* Sb-doped Cu Σ5 (310)[001] symmetric tilt grain boundary (fcc), on the most open Cu site of the GB, 1 solute/0.81 nm²: r2SCAN (remark: this method missed its lab check) dopant or impurity segregation energy, bulk Cu substitutional site as zero (negative if trapped) -1.00 eV